Computed values

ωB97M-V//r2SCAN+rVV10 predicts that the reaction Si-H* + HfI4 → Si-HfI3* + HI on Si(100)-(2×1), with one H on each dimer atom (1.18 nm² cell) (remark: r2SCAN+rVV10 missed its lab check on barriers) has an activation energy E$_a$ referenced to the adsorbed state of 1.72 eV and an apparent barrier (transition state vs. separated reactants) of 1.10 eV.
ωB97M-V//r2SCAN+rVV10 gives the reaction Ru(CO)3(tmm·H)* + H2 → RuH(CO)3* + tmm·H2 on methylated amorphous SiO2 (a model of SiOCH), with 2.8 Si-CH3 and 1.4 OH per nm², carrying the product of O-H* + Ru(tmm)(CO)3 → O-Ru(CO)3(tmm·H)* (simulation cell cross-section 1.45 nm²) (remark: not checked against measurements; one patch of a glass that a learned potential made; the precursor's own reaction is doubtful; the slab may have a lower form) an activation energy E$_a$ referenced to the adsorbed state of 1.44 eV, an apparent barrier (transition state vs. separated reactants) of 1.36 eV, a reaction energy with the products still adsorbed, referenced to the separated reactants of -0.81 eV, a reaction energy including product desorption, relative to the separated reactants of 0.72 eV, a reaction energy from the separated reactants to the separated products, with the surface annealed of 0.57 eV and a by-product desorption energy of 1.53 eV.